First-principles data

* KAgCu2Br4 [I222]: PET-OMat-S (machine-learned potential) (remark: without LO-TO splitting) highest zone-center phonon frequency 291 cm⁻¹
* InGaSTe₂ [Cc], -1.5% biaxial strain in (001), no Poisson relaxation: PBEsol (remark: without LO-TO splitting) highest zone-center phonon frequency 361 cm⁻¹
* LiCd₂GaTe₄ [I4̄2m], under 1.5 GPa: r2SCAN (remark: without LO-TO splitting) highest zone-center phonon frequency 328 cm⁻¹
* Hf₂Nb₂CN₃ [Pmmm]: PBEsol (remark: without LO-TO splitting) highest zone-center phonon frequency 670 cm⁻¹
* BaGaInS₄ [P4/nbm], lattice parameters set to SrGaInS₄ values: PBEsol (remark: without LO-TO splitting) highest zone-center phonon frequency 374 cm⁻¹
* Zn4Cu4As3P [I4mm]: PET-OMAD-S (machine-learned potential) (remark: without LO-TO splitting) highest zone-center phonon frequency 317 cm⁻¹
* Rh₂Ni₂Mg₃In [Fmmm], (100) biaxial strain, ε = +1.5%: PBEsol (remark: without LO-TO splitting) highest zone-center phonon frequency 332 cm⁻¹
* Au₂SnSb [R3̄m]: BEEF-vdW (remark: without LO-TO splitting) highest zone-center phonon frequency 98 cm⁻¹
* KInS₂ [R3̄m]: PET-OMAD-S (machine-learned potential) (remark: without LO-TO splitting) highest zone-center phonon frequency 280 cm⁻¹
* Ta5Pt [C2/m], +1.5% biaxial strain in the (100) plane, other dimensions held: r2SCAN (remark: without LO-TO splitting) highest zone-center phonon frequency 179 cm⁻¹
* PtZr₂S₃Se₃ [P3m1]: rVV10 (remark: without LO-TO splitting) highest zone-center phonon frequency 310 cm⁻¹
* Au₂CrO₂ [P3̄m1], (0001) biaxial strain, ε = -1%: PBEsol (remark: without LO-TO splitting) highest zone-center phonon frequency 545 cm⁻¹
* Ga₄AlP₂As₃ [R3m], (0001) biaxial strain, ε = +3%: SevenNet-l3i5 (machine-learned potential) (remark: without LO-TO splitting) highest zone-center phonon frequency 361 cm⁻¹
* CaGa2O4 [Cmcm]: MACE-MPA-0 (machine-learned potential) (remark: without LO-TO splitting) highest zone-center phonon frequency 650 cm⁻¹
* Hf₂TaSe₃Te₃ [P3m1], (0001) biaxial strain, ε = -3%: rVV10 (remark: without LO-TO splitting) highest zone-center phonon frequency 227 cm⁻¹
* K₂ThBr₆ [P3̄1m], uniaxial strain ∥ [112̄0]: -2%: rVV10 (remark: without LO-TO splitting) highest zone-center phonon frequency 170 cm⁻¹